Measurements on IrSn1.5S1.5 (alloy, skutterudite-type, ordered anions, R-3) find a density of 8.42 g/cm³ (298 K, X-ray density). With r²SCAN+rVV10, we obtain for skutterudite Ir2S3Sn3 a crystal density of 8.37 g/cm^3, an energy relative to competing phases of -36 meV per atom and an atomization energy per atom of 4.92 eV atom⁻¹.
Calculations on MoO6Sr2V (Fm-3m) with r2SCAN meta-GGA yield a crystal density of 5.77 g/cm^3, an energy relative to competing phases of -5 meV per atom, an atomization energy per atom of 5.96 eV atom⁻¹ and a DOS at the Fermi level of 0.14 per eV per atom.
Calculations on MgO8SiV2 (I-42d) with r²SCAN+U yield a crystal density of 1.82 g/cm^3 and an energy relative to competing phases of 61 meV per atom.
Calculations on B6LaNbV (Amm2) with r2SCAN meta-GGA yield a crystal density of 5.82 g/cm^3, an atomization energy per atom of 6.35 eV atom⁻¹ and a DOS at the Fermi level of 0.142 per eV per atom.
With r²SCAN+rVV10, we obtain for K2S3Th (C2/m) a crystal density of 3.94 g/cm^3, an energy relative to competing phases of -107 meV per atom and an atomization energy per atom of 4.88 eV atom⁻¹.
With r2SCAN meta-GGA, we obtain for BaMo6O12 (R-3) a crystal density of 6.31 g/cm^3, an energy relative to competing phases of 48 meV per atom and an atomization energy per atom of 5.84 eV atom⁻¹.
With GGA-PBEsol, we obtain for Ta2O3F3 (I213) a crystal density of 6.25 g/cm^3 and a DOS at the Fermi level of 0.38 per eV per atom.
With r2SCAN meta-GGA, we obtain for Hf3CoRh2Bi3 (I-4m2) a crystal density of 12.59 g/cm^3, an energy relative to competing phases of 9 meV per atom and an atomization energy per atom of 5.20 eV atom⁻¹.
With r2SCAN meta-GGA, we obtain for Mo4N3Ti (Cmcm) a crystal density of 8.61 g/cm^3, an atomization energy per atom of 5.91 eV atom⁻¹ and a DOS at the Fermi level of 0.48 per eV per atom.
Calculations on Cu3TiTa3O11 (C2) with r2SCAN meta-GGA yield a crystal density of 7.67 g/cm^3, an energy relative to competing phases of 61 meV per atom and an atomization energy per atom of 6.40 eV atom⁻¹.
Calculations on Ca2FeOsO6 (Pna21) with r²SCAN+U yield a crystal density of 6.15 g/cm^3 and an energy relative to competing phases of 10 meV per atom.
Calculations on Ba3O6RuTi (R-3c) with GGA-PBEsol yield a crystal density of 6.86 g/cm^3 and an energy relative to competing phases of 107 meV per atom.
With r²SCAN+rVV10, we obtain for Na8CdPdSc4O12 (P-1) a crystal density of 4.01 g/cm^3, an energy relative to competing phases of 31 meV per atom and an atomization energy per atom of 4.96 eV atom⁻¹.
Calculations on CNZr2 (P63/mmc) with GGA-PBEsol yield a crystal density of 7.05 g/cm^3, an energy relative to competing phases of 39 meV per atom and a DOS at the Fermi level of 0.16 per eV per atom.
Experimentally, Al2O5Ti (orthorhombic, Cmcm) has a density of 3.62 g/cm³. Calculations on Al2O5Ti (C2/m) with r2SCAN meta-GGA yield a crystal density of 3.68 g/cm^3 and an atomization energy per atom of 6.40 eV atom⁻¹.
Calculations on BrCs2RbS4SiSr (P21/c) with r2SCAN meta-GGA yield a crystal density of 3.42 g/cm^3, an energy relative to competing phases of 15 meV per atom and an atomization energy per atom of 3.85 eV atom⁻¹.